Simulation summary

hexagonal strontium titanium trioxide in P6₃/mmc, No. 194, uniaxial strain ∥ [1-100]: +1% / MACE-MPA-0+D3(BJ) (machine-learned potential) / energy relative to the unstrained structure -0.292 meV per atom / σ_uniaxial (tensile > 0) 1.402 GPa
beta-Ti₃Au in Pm-3n, No. 223, -2% biaxial strain parallel to (001) / EAM (force field) / energy relative to the unstrained structure 10.59 meV per atom / mean biaxial stress (tension positive) -4.804 GPa
orthorhombic Al₂InN₃ in Cmc2₁, No. 36, +1.5% biaxial strain parallel to (001) / PBE / energy relative to the unstrained structure 6.027 meV per atom / mean biaxial stress (tension positive) 5.174 GPa
tetragonal GeSi₃O₈ in P-4, No. 81, +2.4% biaxial strain in (001), no Poisson relaxation / PBEsol / energy relative to the unstrained structure 1.772 meV per atom / mean biaxial stress (tension positive) 1.118 GPa
WMoS4, sheet, +1% uniaxial strain in its plane, at right angles to a shortest lattice vector / PET-OMat-S (machine-learned potential) / energy relative to the unstrained structure 1.094 meV per atom / uniaxial stress (tension positive) 1.183 N/m
tetragonal Ba₂SrTi₃O₉ in P4mm, No. 99, +2.4% biaxial strain parallel to (001) / PET-OMAD-S (machine-learned potential) / energy relative to the unstrained structure 12.94 meV per atom / mean biaxial stress (tension positive) 6.769 GPa
orthorhombic AuIn₂Sn₂ in Aea2, No. 41, +3% biaxial strain parallel to (001) / MACE-MPA-0 (machine-learned potential) / energy relative to the unstrained structure 5.940 meV per atom / mean biaxial stress (tension positive) 1.173 GPa
hexagonal ZrSiC₂ in P6₃mc, No. 186, -2.4% biaxial strain parallel to (0001) / PET-OMAD-S+D3(BJ) (machine-learned potential) / energy relative to the unstrained structure 13.55 meV per atom / mean biaxial stress (tension positive) -7.497 GPa
α-bismuth(I) iodide in C2/m, No. 12, +1.2% shear, axes [010] and [100] / r2SCAN+D3(BJ) / energy relative to the unstrained structure 0.252 meV per atom / shear stress σ_s 0.166 GPa
tetragonal BaSrHf₂O₆ in P4/mmm, No. 123, +4.5% shear, axes [001] and [110] / SevenNet-l3i5 (machine-learned potential) / energy relative to the unstrained structure 7.567 meV per atom / shear stress σ_s 3.719 GPa
HgCdSeTe in Pmm2, -3% biaxial strain in the (010) plane / PBEsol / energy relative to the unstrained structure 12.32 meV per atom / mean biaxial stress (tension positive) -2.044 GPa
orthorhombic Si₇C in Amm2, No. 38, -2.4% biaxial strain parallel to (001) / PET-OMat-S (machine-learned potential) / energy relative to the unstrained structure 10.85 meV per atom / mean biaxial stress (tension positive) -4.194 GPa